indium gallium oxide (amorphous, 2 In per 1 Ga), O atom (bonded to 3 In and 1 Ga; 3.17 Å from the defect) at an O vacancy holding two H (charge 0; as two H on metals; the missing O was bonded to 2 In and 2 Ga; nearest metals In at 1.9 Å, Ga at 2.1 Å, In at 2.1 Å, Ga at 2.9 Å and Ga at 3.4 Å) by HSE06 on r²SCAN geometries (remark: such values missed their lab check; a learned potential made the glass; includes a lasting rearrangement of the glass) -> quadrupole coupling C_Q of ¹⁷O 3.11 MHz
indium zinc oxide (amorphous, 1 In per 5 Zn), O atom (bonded to 2 In and 1 Zn; to 2 In and 2 Zn without the defect; 2.77 Å from the defect) at an O vacancy holding one H (charge +1; as H on metal; the missing O was bonded to 2 In and 1 Zn; nearest metals Zn at 2.0 Å, In at 2.1 Å, In at 2.5 Å, Zn at 2.8 Å and Zn at 3.2 Å) by HSE06 on r²SCAN geometries (remark: such values missed their lab check; a learned potential made the glass) -> quadrupole coupling C_Q of ¹⁷O -2.48 MHz
indium gallium oxide (amorphous, 3 In per 1 Ga), O atom (bonded to 3 In at 2.12 to 2.21 Å), sample 8, generated by quenching, no defect introduced by HSE06 on r²SCAN geometries (remark: such values missed their lab check; a learned potential made the glass; the sign means little, as η is near 1) -> quadrupole coupling C_Q of ¹⁷O 2.09 MHz
amorphous In-Ga-Zn oxide (In:Ga:Zn = 1:3:6), O atom (bonded to 2 Ga and 1 Zn at 1.84 to 2.09 Å), defect-free, quenched sample 7 by r2SCAN (remark: such values missed their lab check; a learned potential made the glass) -> quadrupole coupling C_Q of ¹⁷O 5.60 MHz, field-gradient asymmetry η 0.56
gallium zinc oxide (amorphous, 1 Ga per 1 Zn), O atom (bonded to 4 Zn; 3.94 Å from the defect) at an O vacancy holding two H (charge 0; as two H on metals; the missing O was bonded to 2 Ga and 1 Zn; nearest metals Ga at 1.8 Å, Ga at 2.1 Å, Zn at 2.1 Å, Ga at 3.5 Å and Zn at 3.7 Å) by r2SCAN (remark: such values missed their lab check; a learned potential made the glass) -> quadrupole coupling C_Q of ¹⁷O 2.01 MHz, field-gradient asymmetry η 0.52
amorphous In-Zn oxide (In:Zn = 2:1), O atom (bonded to 2 In and 1 Zn; 2.69 Å from the defect) at an O vacancy with one H 2.5 Å away (charge -1; as H on metal; the missing O was bonded to 4 In; the metals nearest to the vacant site are In at 1.6 Å, In at 1.9 Å, In at 2.4 Å, In at 2.6 Å and Zn at 3.6 Å) by r2SCAN (remark: such values missed their lab check; a learned potential made the glass; it may ionize in a larger cell; metals trap two of the electrons, and in HSE06 such forms are almost never as stable as charge +1) -> quadrupole coupling C_Q of ¹⁷O 4.65 MHz, field-gradient asymmetry η 0.31
amorphous mixed oxide of indium, gallium and zinc in the atomic proportions 3:2:1, O atom (bonded to 3 In and 1 Ga; 3.97 Å from the defect) at an O vacancy (charge 0; the missing O was bonded to 1 In and 2 Ga; nearest metals In at 1.7 Å, Ga at 1.8 Å, Ga at 2.6 Å, Ga at 3.1 Å and In at 3.8 Å) by LAK on r²SCAN geometries (remark: such values missed their lab check; a learned potential made the glass) -> quadrupole coupling C_Q of ¹⁷O -1.94 MHz
amorphous mixed oxide of indium, gallium and zinc in the atomic proportions 2:3:1, O atom (bonded to 1 In, 1 Ga and 1 Zn; 2.59 Å from the defect) at an O vacancy (charge 0; the missing O was bonded to 2 In and 2 Ga; nearest metals Ga at 1.6 Å, In at 2.0 Å, In at 2.2 Å, Ga at 2.2 Å and Zn at 3.5 Å) by r2SCAN (remark: such values missed their lab check; a learned potential made the glass) -> quadrupole coupling C_Q of ¹⁷O 2.60 MHz, field-gradient asymmetry η 0.65
indium gallium oxide (amorphous, 1 In per 2 Ga), O atom (bonded to 3 Ga; to 1 In and 3 Ga without the defect; 2.50 Å from the defect) at an O vacancy holding one H (charge -1; as H on metal; the missing O was bonded to 3 Ga; nearest metals Ga at 1.9 Å, Ga at 2.1 Å, Ga at 2.4 Å, Ga at 2.7 Å and Ga at 3.4 Å) by HSE06 on r²SCAN geometries (remark: such values missed their lab check; a learned potential made the glass; it may ionize in a larger cell; metals trap two of the electrons, and in HSE06 such forms are almost never as stable as charge +1) -> quadrupole coupling C_Q of ¹⁷O -4.10 MHz
gallium zinc oxide (amorphous, 5 Ga per 1 Zn), O atom (bonded to 3 Ga; 2.79 Å from the defect) (the lower in coupling of 2 such) at an O vacancy holding one H (charge +1; as H on metal; the missing O was bonded to 3 Ga; nearest metals Ga at 1.7 Å, Ga at 2.3 Å, Ga at 2.5 Å, Ga at 2.9 Å and Ga at 3.3 Å) by LAK on r²SCAN geometries (remark: such values missed their lab check; a learned potential made the glass) -> quadrupole coupling C_Q of ¹⁷O 4.98 MHz
amorphous mixed oxide of indium, gallium and zinc in the atomic proportions 1:3:2, O atom (bonded to 1 In, 1 Ga and 1 Zn; 2.95 Å from the defect) at interstitial H (charge -1; as H on metal; nearest metals Zn at 1.7 Å, Zn at 1.7 Å, Ga at 2.6 Å, Ga at 3.0 Å and Zn at 3.6 Å) by r2SCAN (remark: such values missed their lab check; a learned potential made the glass; usually not the lowest form at this charge) -> quadrupole coupling C_Q of ¹⁷O 5.53 MHz, field-gradient asymmetry η 0.39
amorphous mixed oxide of indium, gallium and zinc in the atomic proportions 1:4:1, O atom (bonded to 3 Ga at 1.84 to 1.98 Å), sample 5, generated by quenching, no defect introduced by r2SCAN (remark: such values missed their lab check; a learned potential made the glass) -> quadrupole coupling C_Q of ¹⁷O 5.18 MHz, field-gradient asymmetry η 0.32
gallium zinc oxide (amorphous, 1 Ga per 5 Zn), O atom (bonded to 1 Ga and 2 Zn; 3.60 Å from the defect) at an O vacancy holding two H (charge +2; as one H on metal and a hydroxyl; the missing O was bonded to 1 Ga and 3 Zn; nearest metals Ga at 1.7 Å, Zn at 2.1 Å, Zn at 2.1 Å, Zn at 2.3 Å and Zn at 3.4 Å) by LAK on r²SCAN geometries (remark: such values missed their lab check; a learned potential made the glass) -> quadrupole coupling C_Q of ¹⁷O 4.60 MHz
amorphous In-Ga-Zn oxide (In:Ga:Zn = 1:2:1), O atom (bonded to 1 In, 2 Ga and 1 Zn at 1.88 to 2.26 Å), defect-free, quenched sample 7 by HSE06 on r²SCAN geometries (remark: such values missed their lab check; a learned potential made the glass) -> quadrupole coupling C_Q of ¹⁷O 3.37 MHz
gallium zinc oxide (amorphous, 2 Ga per 1 Zn), O atom (bonded to 2 Ga and 1 Zn; 3.57 Å from the defect) at an O vacancy (charge +2; the missing O was bonded to 2 Ga and 1 Zn; nearest metals Ga at 1.9 Å, Ga at 2.2 Å, Zn at 2.5 Å, Ga at 3.4 Å and Ga at 3.5 Å) by HSE06 on r²SCAN geometries (remark: such values missed their lab check; a learned potential made the glass) -> quadrupole coupling C_Q of ¹⁷O 5.57 MHz
amorphous In-Zn oxide (In:Zn = 5:1), O atom (bonded to 3 In at 2.10 to 2.15 Å), defect-free, quenched sample 7 by HSE06 on r²SCAN geometries (remark: such values missed their lab check; a learned potential made the glass) -> quadrupole coupling C_Q of ¹⁷O 2.87 MHz
amorphous In-Ga-Zn oxide (In:Ga:Zn = 3:1:1), O atom (bonded to 1 In and 2 Ga; 2.50 Å from the defect) at an O vacancy with one H 2.7 Å away (charge -1; as H on metal; the missing O was bonded to 2 In and 1 Ga; the metals nearest to the vacant site are In at 1.5 Å, Ga at 1.7 Å, In at 2.9 Å, Zn at 3.2 Å and In at 3.3 Å) by HSE06 on r²SCAN geometries (remark: such values missed their lab check; a learned potential made the glass; metals trap two of the electrons, and in HSE06 such forms are almost never as stable as charge +1; includes a lasting rearrangement of the glass) -> quadrupole coupling C_Q of ¹⁷O 4.61 MHz
amorphous mixed oxide of indium, gallium and zinc in the atomic proportions 5:1:6, O atom (bonded to 3 In and 1 Zn; 3.21 Å from the defect) at interstitial H (charge -1; as a hydroxyl; nearest metals Zn at 2.3 Å, In at 2.5 Å, Ga at 2.8 Å, In at 3.0 Å and Zn at 3.2 Å) by LAK on r²SCAN geometries (remark: such values missed their lab check; a learned potential made the glass; it may ionize in a larger cell; metals trap two of the electrons, and in HSE06 such forms are almost never as stable as charge +1; includes a lasting rearrangement of the glass) -> quadrupole coupling C_Q of ¹⁷O 2.25 MHz
indium gallium oxide (amorphous, 1 In per 5 Ga), O atom (bonded to 3 In and 1 Ga; 3.98 Å from the defect) at interstitial H (charge -1; as H on metal; nearest metals Ga at 1.6 Å, In at 2.1 Å, Ga at 3.0 Å, Ga at 3.0 Å and Ga at 3.3 Å) by HSE06 on r²SCAN geometries (remark: such values missed their lab check; a learned potential made the glass; usually not the lowest form at this charge) -> quadrupole coupling C_Q of ¹⁷O -3.89 MHz
InGaZnO4 in a low-density amorphous state at 5.24 g/cm³, O atom (bonded to 3 Ga and 1 Zn; to 2 Ga and 1 Zn without the defect; 2.71 Å from the defect) at an O vacancy with one H 2.6 Å away (charge -1; as H on metal; the missing O was bonded to 2 In and 2 Zn; the metals nearest to the vacant site are In at 1.6 Å, In at 2.0 Å, Zn at 2.2 Å, Zn at 2.3 Å and Ga at 3.4 Å) by HSE06 on r²SCAN geometries (remark: such values missed their lab check; a learned potential made the glass; metals trap two of the electrons, and in HSE06 such forms are almost never as stable as charge +1) -> quadrupole coupling C_Q of ¹⁷O 3.48 MHz
amorphous mixed oxide of indium, gallium and zinc in the atomic proportions 4:1:1, O atom (bonded to 3 In and 1 Zn at 2.04 to 2.19 Å), sample 7, generated by quenching, no defect introduced by r2SCAN (remark: such values missed their lab check; a learned potential made the glass) -> quadrupole coupling C_Q of ¹⁷O -2.10 MHz, field-gradient asymmetry η 0.45
amorphous Ga2O3, O atom (bonded to 3 Ga; 3.22 Å from the defect) at an O vacancy (charge 0; the missing O was bonded to 4 Ga; nearest metals Ga at 1.2 Å, Ga at 1.7 Å, Ga at 2.2 Å, Ga at 2.5 Å and Ga at 3.5 Å) by r2SCAN (remark: such values missed their lab check; a learned potential made the glass; the sign means little, as η is near 1) -> quadrupole coupling C_Q of ¹⁷O 5.27 MHz, field-gradient asymmetry η 0.94
amorphous In-Ga-Zn oxide (In:Ga:Zn = 10:1:1), O atom (bonded to 2 In, 1 Ga and 1 Zn; 2.55 Å from the defect) at interstitial H (charge -1; as H on metal; nearest metals Zn at 1.9 Å, Ga at 2.0 Å, In at 2.1 Å, In at 3.1 Å and In at 3.1 Å) by LAK on r²SCAN geometries (remark: such values missed their lab check; a learned potential made the glass; usually not the lowest form at this charge) -> quadrupole coupling C_Q of ¹⁷O 3.38 MHz
indium zinc oxide (amorphous, 1 In per 1 Zn), O atom (bonded to 3 In and 1 Zn at 2.05 to 2.31 Å), sample 7, generated by quenching, no defect introduced by HSE06 on r²SCAN geometries (remark: such values missed their lab check; a learned potential made the glass) -> quadrupole coupling C_Q of ¹⁷O -2.09 MHz